At the optB86b-vdW level, In_Te^{0} in In2Ga2Se3Te (space group P3m1) (supercell size: 32 atoms) shows a maximum local spin moment of 0.061 μB.